compound & space group & functional & valence-band-edge valley splitting calculated with r²SCAN [meV] \\
\hline
Cs2 Pt3 Ra2 & I2₁3 & r2SCAN with spin-orbit coupling & 0.000 \\
Li1 O1 Tl1 & P3m1 & r2SCAN with spin-orbit coupling & 10 \\